Computed values

PBEsol run on Al3AsSb2 [I-4m2], -3% uniaxial strain along [001] (remark: without LO-TO splitting) finished: ω_max(Γ) = 347 cm⁻¹
PBEsol run on Ag2ScF5 [Immm], on the lattice of Ag2AlF5 (remark: without LO-TO splitting) finished: ω_max(Γ) = 831 cm⁻¹
PBEsol run on tetragonal MoNb5 [P4/mmm] (remark: without LO-TO splitting) finished: ω_max(Γ) = 239 cm⁻¹
PBEsol run on Y3Ru2Pt [P4/mmm] (remark: without LO-TO splitting) finished: ω_max(Γ) = 220 cm⁻¹
r2SCAN run on MnPd2Ga [Fm-3m] (remark: without LO-TO splitting) finished: ω_max(Γ) = 215 cm⁻¹
EAM (force field) run on gamma-TiCu [P4/nmm], -3% biaxial strain in the (110) plane (remark: without LO-TO splitting) finished: ω_max(Γ) = 296 cm⁻¹
PBEsol run on orthorhombic CuNi3Ti4 [Pmmm] (remark: without LO-TO splitting) finished: ω_max(Γ) = 281 cm⁻¹
PBEsol run on trigonal MgCd3Se2Te2 [P3m1] (remark: without LO-TO splitting) finished: ω_max(Γ) = 270 cm⁻¹
PET-OMat-S (machine-learned potential) run on CdMg3O4 [R3m] (remark: without LO-TO splitting) finished: ω_max(Γ) = 642 cm⁻¹
PBEsol run on tetragonal NiTa3 [P4/mmm] (remark: without LO-TO splitting) finished: ω_max(Γ) = 200 cm⁻¹
HSE06 run on GaTa2C MAX phase, +2.4% uniaxial strain parallel to [1-100] (remark: without LO-TO splitting) finished: ω_max(Γ) = 697 cm⁻¹
r2SCAN run on rhombohedral AlBP2 [R3m], at 4 GPa (remark: without LO-TO splitting) finished: ω_max(Γ) = 732 cm⁻¹
rVV10 run on HfSnSe2Te2 [P-3m1], -1.2% uniaxial strain along [0001] (remark: without LO-TO splitting) finished: ω_max(Γ) = 222 cm⁻¹
PET-OMat-S (machine-learned potential) run on MgGa2Se4 [I-42m] (remark: without LO-TO splitting) finished: ω_max(Γ) = 273 cm⁻¹
r²SCAN+D3(BJ) run on rhombohedral SnCuS3 [R-3], -0.75% uniaxial strain parallel to [0001] (remark: without LO-TO splitting) finished: ω_max(Γ) = 352 cm⁻¹
PBEsol run on rhombohedral AlB5N6 [R3] (remark: without LO-TO splitting) finished: ω_max(Γ) = 1050 cm⁻¹
r²SCAN+rVV10 run on orthorhombic Ti2S3Te [Pmn21] (remark: without LO-TO splitting) finished: ω_max(Γ) = 382 cm⁻¹
LDA run on tetragonal Al4NP2As [P-4m2] (remark: without LO-TO splitting) finished: ω_max(Γ) = 523 cm⁻¹
PBEsol run on orthorhombic GaIn3PAs3 [Amm2] (remark: without LO-TO splitting) finished: ω_max(Γ) = 295 cm⁻¹
r2SCAN run on trigonal Sc6O [P-31m], -3% uniaxial strain parallel to [0001] (remark: without LO-TO splitting) finished: ω_max(Γ) = 369 cm⁻¹
PBEsol run on VRuIrGa [F-43m], at 1.5 GPa (remark: without LO-TO splitting) finished: ω_max(Γ) = 226 cm⁻¹
MACE-MPA-0 (machine-learned potential) run on AgIr2Sn2 [P-3m1] (remark: without LO-TO splitting) finished: ω_max(Γ) = 162 cm⁻¹
PBEsol run on PtAg [R-3m], on the lattice of PtPd (remark: without LO-TO splitting) finished: ω_max(Γ) = 236 cm⁻¹
HSE06 run on rhombohedral HgCd3S2Se2 [R3m], +2.25% shear, axes [0001] and [11-20] (remark: without LO-TO splitting) finished: ω_max(Γ) = 283 cm⁻¹